DFT (r2SCAN) run on tetragonal Li4MgPt2In [P-4m2, No. 115] finished: electric field gradient V_zz at Pt = 5.66 ×10²¹ V/m², asymmetry parameter of the electric field gradient at Pt = 0.88
DFT (r2SCAN) run on NaSr2IrO6 [P21/c] finished: electric field gradient V_zz at Ir = -19.2 ×10²¹ V/m², asymmetry parameter of the electric field gradient at Ir = 0.16, Ir quadrupolar coupling constant C_Q (absolute value) = 379 MHz, frequency of the uppermost Ir NQR line = 191 MHz